Calculations on Ru(CH3C(O)CHC(CH2)O)(acac) adsorbed on Ru(0001) (acac: acetylacetonate) with rev-vdW-DF2 yield a q_Bader(ads) of -1.25 e, a work function change upon adsorption at one adsorbate per 1.59 nm² of -1.03 eV and a highest harmonic wavenumber of the adsorbate of 3083 1/cm.
Calculations on atomic fluorine adsorbed on molybdenum (321) with fluorine preadsorbed at 7.2 atoms/nm² (cell cross-section 1.11 nm^2) with rev-vdW-DF2 yield a q_Bader(ads) of -0.72 e, a ΔΦ_ads of 0.00 eV and a highest harmonic wavenumber of the adsorbate of 374 1/cm.
With r2SCAN+rVV10, we obtain for Co(CO)₃(NO) on unpassivated, bare Ir(111) (0.98 intact molecules per nm²) (remark: at best metastable, as a reacted form is lower in r2SCAN+rVV10) a total Bader charge summed over the adsorbate atoms, net of nuclear charge of -0.26 e and a change in work function on adsorption (ΔΦ) of -0.05 eV.
Calculations on Sb(OEt)3 adsorbed on α-cristobalite SiO2(101) with 4.9 single silanols per nm² (coverage 0.61 per nm², intact) with r2SCAN+rVV10 yield a total Bader charge summed over the adsorbate atoms, net of nuclear charge of 0.10 e and an adsorption-induced change in vacuum level, ΔE_vac of -0.35 eV.
With r2SCAN+rVV10, we obtain for acetone adsorbed on TiN(111), with a full layer of O in the places of the next N (1.08 intact molecules per nm²) (remark: an idealized termination; a bond of the surface opens) a total Bader charge summed over the adsorbate atoms, net of nuclear charge of 0.00 e and a change in work function on adsorption (ΔΦ) of -2.64 eV.
With r2SCAN+rVV10, we obtain for HfF4 adsorbed on Si(100)-(2×1), with one Cl on each dimer atom (coverage 0.85 per nm², intact) (remark: at best metastable, as a reacted form is lower in r2SCAN+rVV10) a total Bader charge summed over the adsorbate atoms, net of nuclear charge of -0.09 e and an adsorption-induced change in vacuum level, ΔE_vac of 0.50 eV.
Calculations on SiH₄ on amorphous Al₂O₃ bearing 7.2 nm⁻² F (0.90 intact molecules per nm²) with r2SCAN+rVV10 (remark: one small patch, and a learned potential made the glass; the surface is metastable, as it has a lower form) yield a total Bader charge summed over the adsorbate atoms, net of nuclear charge of 0.04 e and an adsorption-induced change in vacuum level, ΔE_vac of -0.49 eV.
Calculations on atomic H adsorbed on Rh(111) precovered with 5.7 CO per nm² (1.57 nm² cell) with rev-vdW-DF2 yield a q_Bader(ads) of -0.14 e, a ΔΦ_ads of 0.00 eV and a highest harmonic wavenumber of the adsorbate of 1145 1/cm.